First-principles data

Formula	Space group	Method	Remark	Magnetic moment per atom [μB/atom]
DyMn2O6	P-31m, #162	HSE	not the ground state; doubtful: the cell isn't fully relaxed	1.33